Simulation summary

| Compound | Symmetry | Method | Magnetic moment per atom [μB per atom] |
|---|---|---|---|
| lithium metaplumbate | #15 | r²SCAN+rVV10 | 0.00 |